| Formula | Space group | Case | Method | Remark | Result |
|---|---|---|---|---|---|
| amorphous InGaZnO4 quenched at 270 K/ps | - | O atom (bonded to 2 In and 1 Ga; 3.64 Å from the defect) at an O vacancy (charge +2; the missing O was bonded to 2 In and 1 Ga; nearest metals Ga at 2.1 Å, In at 2.4 Å, In at 2.8 Å, Ga at 3.5 Å and In at 3.8 Å) | HSE06 on r2SCAN geometries | such values missed their lab check; a learned potential made the glass; includes a lasting rearrangement of the glass | ¹⁷O C_Q 5.29 MHz |
| gaseous CoOBr | - | name: bromooxocobalt | ωB97M-V//ωB97X-D3(BJ) | not checked against measurements | electron affinity (vertical) 2.93 eV; adiabatic electron affinity (AEA) 2.98 eV; anion vertical electron detachment energy (VEDE) 3.06 eV |
| isolated system of one neutral calcium atom and one neutral xenon atom | - | lowest electronic state found, unrestricted calculation | scalar-relativistic r2SCAN | - | net unpaired electron count at an internuclear distance of 2.4 Å 0.00; net unpaired electron count at an internuclear distance of 2.6 Å 0.00; net unpaired electron count at an internuclear distance of 2.8 Å 0.00; net unpaired electron count at an internuclear distance of 3 Å 0.00; net unpaired electron count at an internuclear distance of 3.25 Å 0.00; net unpaired electron count at an internuclear distance of 3.5 Å 0.00 |
| tetragonal (P42/nmc) Hf0.75Zr0.25O2 with uncompensated vacancies on 3.12% of the O sites | - | stress-free, one quasi-random Hf24Zr8O62 cell | HSE06 | not checked against measurements | calculated E_g (counting any defect levels) 1.75 eV |
| Pt | Fm-3m, #225 | free-standing 1.36 nm thick (111) film, 6 monolayers | RPBE on rescaled PBEsol geometries | not checked against measurements | E − E_bulk per atom at 0 K 0.182 eV per atom; (E − E_bulk)/A at 0 K (A the nominal surface area) 1.27 J/m² |
| OsAl | Pm-3m, #221 | Cl diffusing interstitially | PBEsol on rescaled r2SCAN geometries | not checked against measurements; the small cell strains the saddle, raising its energy; the barrier differs much at the rougher settings that chose the path | E_m (3D diffusion, without ZPE) 1.00 eV; 3D diffusion barrier with r2SCAN zero-point correction 0.99 eV |
| OH-terminated α-cristobalite SiO2(101) with 4.9 single Si-OH groups per nm² | - | band of the Hf-O stretch of OH bonded to Hf (mixed with the bend of OH bonded to Hf; the 2nd highest in wavenumber of 3 such; one mode per cell) at the reacting site before the step Hf-O-H* + SiCl4 → Hf-O-SiCl3* + HCl (earlier: HfCl4 binds at O-H and loses Cl as HCl, then H2O replaces the grafted group's Cl with OH, releasing HCl (three times)), 1.6 nm² per periodic cell | GGA-PBEsol | not checked against measurements; less sure, as it couples to atoms that were held; rough, from few k-points | in-plane infrared intensity I_x + I_y per cell 52 km/mol |
| an extra K atom in amorphous TiO2 | - | charge +1, Fermi level at mid-gap, mean over cells' lowest sites | r²SCAN | not checked against measurements; a learned potential made the glass | formation energy in the K-rich limit (bulk K reference) -3.35 eV; solution energy relative to a free K atom -4.20 eV |
| CHF2 on Ir(211) | - | - | rev-vdW-DF2 | - | d_min(C–Ir), adsorbate C to surface Ir 2.04 angstrom; r_max(F–C), adsorbate-internal bonds 1.47 angstrom; C–H bond distance in the adsorbate 1.10 angstrom |
| Ta-O hydrolysis step in acidic wet etching of Ta2O5 (modeled by the TaO(OH)2-OTaO(OH)2 cluster) with aqueous H3O⁺ | - | 1 further explicit water, etchant at 1 mol/L, hydrolysis | LC-ωPBE-D3(BJ)/SMD//B3LYP-D4 | this method missed its lab check; rough, as its top isn't a saddle; the metal has fewer neighbors than in many solids, so may react far more easily than its film; the metal may hold too few waters; with so few waters the separated reactants lie too high, so the etchant seems too reactive; ωB97M-V's barriers on metals are below measured ones; forms with a further bridge, which can be much lower, were left out | free energy of activation ΔG_act (25 °C, max. rise from reactants or any prior minimum) 59.9 kJ mol⁻¹; log10 of the Eyring rate constant per bond (s⁻¹) at 25 °C and 1 M etchant 2.3 |
| gas-phase dissociative ionization e⁻ + TMDSO → (CH3)2SiHOSi(CH3)2 + H⁺ + 2 e⁻ | - | parent molecule: 1,1,3,3-tetramethyldisiloxane | ωB97M-V//ωB97X-D3(BJ) | not checked against measurements | E_th (thermochemical, 0 K) 17.52 eV |
| Si | - | C at a substitutional site adjacent to F in an interstitial position (C_Si–F_i), charge 0, spin 1/2, about Cs symmetry, nucleus: F with 2 Si at 1.75 to 1.83 Å, part of the defect, 1.83 Å from the atom with the most spin | PBEsol on HSE06 geometries | this charge is never the stable one; probably depends on the cell's size | spin-up minus spin-down electron count in the atom's Voronoi cell 0.015 electrons |
| α-Al2O3 | R-3c, #167 | substitutional Mg on the Al site adjacent to H in an interstitial position (Mg_Al–H_i), charge +2, spin 1, about C1 symmetry, nucleus: O with 4 Al at 1.87 to 2.02 Å, 2.48 Å from the atom with the most spin | DD-PBE0 on HSE06 geometries | - | isotropic ¹⁷O hyperfine constant A_iso -10.2 MHz; anisotropic ¹⁷O hyperfine coupling constant b (A∥ = a + 2b) -9.81 MHz; quadrupolar coupling constant χ of oxygen-17 -0.94 MHz; spin-up minus spin-down electron count in the atom's Voronoi cell 0.108 electrons |
| Rh | Fm-3m, #225 | randomly placed interstitial B atoms, N_defects/N_sites = 12.0/100 | LDA on PBEsol geometries | - | density of states at the Fermi level 1.4 states/(eV atom) |
| reaction Ru(Cp)* + H* → Ru* + CpH* on Ru(10-11) | - | - | r2SCAN+rVV10//rev-vdW-DF2 | this method puts whole depositions too far uphill | ΔE of reaction with adsorbates at infinite separation 0.47 eV |
| amorphous indium gallium zinc oxide with an atomic ratio of In:Ga:Zn = 10:1:1 | - | In atom (bonded to 6 O; 2.46 Å from the defect) at interstitial H (charge -1; as a hydroxyl; nearest metals In at 2.4 Å, In at 2.5 Å, In at 2.6 Å, In at 2.9 Å and In at 3.1 Å) | HSE06 on r2SCAN geometries | such values missed their lab check, which had only other elements; a learned potential made the glass; it may ionize in a larger cell; metals trap two of the electrons, and in HSE06 such forms are almost never as stable as charge +1; the sign means little, as η is near 1 | nuclear quadrupole interaction constant C_Q(¹¹⁵In) 161 MHz |